Computed values

## PtGaTaO₆ in P4₂nm, (1 1 0) surface plane, top layer 3 O, then Pt₂Ga₂Ta₂O₆
DFT (r2SCAN) results
perpendicular relaxation of the outermost oxygen atoms away from the slab's central plane: 0.01 Å

## ZrMn4Al in F-43m, (110) surface, ending in half a plane of Mn over ZrMn2Al
DFT (r2SCAN) results
perpendicular relaxation of the outermost manganese atoms away from the slab's central plane: 0.10 Å

## tetragonal Mo5Si3 in I4/mcm, (100) surface, ending in Mo over Si
DFT (r2SCAN) results
perpendicular relaxation of the outermost molybdenum atoms away from the slab's central plane: -0.37 Å

## CuIn₃P₂S₂ in P4̄m2, (1 1 4) surface plane, top layer CuIn₃P₂S₂, then CuIn₃P₂S₂
DFT (r2SCAN) results
perpendicular relaxation of the outermost phosphorus atoms away from the slab's central plane: 0.30 Å
perpendicular relaxation of the outermost copper atoms away from the slab's central plane: -0.61 Å

## calcium stannate in Imma, (1 1 0) surface plane, top layer half a layer of CaO, then O
DFT (r2SCAN) results
perpendicular relaxation of the outermost calcium atoms away from the slab's central plane: 0.06 Å
perpendicular relaxation of the outermost oxygen atoms away from the slab's central plane: -0.19 Å

## iron(III) tantalate in P2/c, (0 1 1) surface plane, top layer O, then Fe
r2SCAN+U results
perpendicular relaxation of the outermost oxygen atoms away from the slab's central plane: -0.07 Å

## C₁₀H₁₂CuN₄O₄ in P2₁/c, (0 1 0) surface plane, top layer H, then C, H, C, H, C and N
r2SCAN+rVV10 results
perpendicular relaxation of the outermost hydrogen atoms away from the slab's central plane: -0.06 Å

## MgTaCoIr in F4̄3m, (1 0 0) surface plane, top layer half a layer of CoIr, then MgTa
DFT (r2SCAN) results
perpendicular relaxation of the outermost iridium atoms away from the slab's central plane: -0.18 Å
perpendicular relaxation of the outermost cobalt atoms away from the slab's central plane: -0.21 Å

## YAlO3 in Pnma, (100) surface, ending in 2 O over Y
DFT (r2SCAN) results
perpendicular relaxation of the outermost oxygen atoms away from the slab's central plane: -0.19 Å

## Cs₂PdH₄ in P4₂/mnm, (1 0 0) surface plane, top layer H, then Cs₂PdH₂
r2SCAN+rVV10 results
perpendicular relaxation of the outermost hydrogen atoms away from the slab's central plane: -0.14 Å

## Y₄Ag₂GaAl in R3̄m, (112̄0) surface plane, top layer Y₄Ag₂GaAl, then Y₄Ag₂GaAl
DFT (r2SCAN) results
perpendicular relaxation of the outermost gallium atoms away from the slab's central plane: -0.01 Å
perpendicular relaxation of the outermost yttrium atoms away from the slab's central plane: 0.02 Å
perpendicular relaxation of the outermost silver atoms away from the slab's central plane: -0.26 Å
perpendicular relaxation of the outermost aluminum atoms away from the slab's central plane: 0.09 Å

## rubidium tetrathiomolybdate in Pnma, (1 0 0) surface plane, top layer S, then Rb
r2SCAN+rVV10 results
perpendicular relaxation of the outermost sulfur atoms away from the slab's central plane: -0.08 Å

## NiAuBi2 in P-3m1, (0001) surface, ending in half a plane of Au over Bi
DFT (r2SCAN) results
perpendicular relaxation of the outermost gold atoms away from the slab's central plane: -0.35 Å

## ErCoGa5 in P4/mmm, (101) surface, ending in half a plane of Er over Ga
DFT (r2SCAN) results
perpendicular relaxation of the outermost erbium atoms away from the slab's central plane: -0.10 Å

## delafossite LaCuO2 in R-3m, (01-12) surface, ending in O over LaCu
DFT (r2SCAN) results
perpendicular relaxation of the outermost oxygen atoms away from the slab's central plane: -0.21 Å

## TbPtAl in Pnma, (0 0 1) surface plane, top layer Tb, then Pt
DFT (r2SCAN) results
perpendicular relaxation of the outermost terbium atoms away from the slab's central plane: -0.04 Å

## AgGeSeS2 in C2/m, (001) surface, ending in S over Ge
r2SCAN+rVV10 results
perpendicular relaxation of the outermost sulfur atoms away from the slab's central plane: -0.01 Å

## Pd₅SnSi in P4/mmm, (1 0 0) surface plane, top layer half a layer of Pd₂Sn, then Pd₃Si
DFT (r2SCAN) results
perpendicular relaxation of the outermost palladium atoms away from the slab's central plane: -0.14 Å
perpendicular relaxation of the outermost tin atoms away from the slab's central plane: -0.10 Å

## disodium cyanamide in C2/m, (0 1 0) surface plane, top layer Na₂CN₂, then Na₂CN₂
DFT (r2SCAN) results
perpendicular relaxation of the outermost sodium atoms away from the slab's central plane: -0.03 Å
perpendicular relaxation of the outermost carbon atoms away from the slab's central plane: 0.02 Å
perpendicular relaxation of the outermost nitrogen atoms away from the slab's central plane: 0.00 Å

## HfMo2 in Fd-3m, (111) surface, ending in half a plane of Mo over Hf
DFT (r2SCAN) results
perpendicular relaxation of the outermost molybdenum atoms away from the slab's central plane: -0.28 Å

## La₂O(CN₂)₂ in C2/c, (1 0 0) surface plane, top layer N, then C
DFT (r2SCAN) results
perpendicular relaxation of the outermost nitrogen atoms away from the slab's central plane: -0.11 Å

## KVO2(SO4)·3H2O in P21, (100) surface, ending in O over H, 2 O and S
DFT (r2SCAN) results
perpendicular relaxation of the outermost oxygen atoms away from the slab's central plane: -0.04 Å

## Ti₅Si₂P₂ in Cmce, (0 0 1) surface plane, top layer 2 Ti, then Si
DFT (r2SCAN) results
perpendicular relaxation of the outermost titanium atoms away from the slab's central plane: -0.26 Å

## gadolinium ditelluride in P4/nmm, (1 1 1) surface plane, top layer Gd, then Te
r2SCAN+rVV10 results
perpendicular relaxation of the outermost gadolinium atoms away from the slab's central plane: -0.33 Å